Calculated properties

Compound, Symmetry, Method, Volume-specific absorption cross-section σ_abs/V of a small sphere in H₂O (400–700 nm) [μm²/μm³], Volume-specific absorption cross-section σ_abs/V of a small sphere in H₂O (700–1350 nm) [μm²/μm³]
SrCaRhP, "Amm2, no. 38", r²SCAN, 18, 2.9